clean (110) facet of W, TaCl5 adsorbed on a full inhibitor layer of butanethiol (bound by BuSH → C4H9* + S* + ½ H2; 2.7 per nm²), less one molecule per cell,, surface cell area 1.48 nm²; r2SCAN+rVV10; shortest distance from the molecule's Cl to the surface's W: 2.53 Å; shortest distance from the molecule's Ta to the surface's W: 2.64 Å; height of the precursor's Ta above the undisturbed layer's top heavy atom: -2.1 Å; net Bader charge of the adsorbed molecule: -1.36 e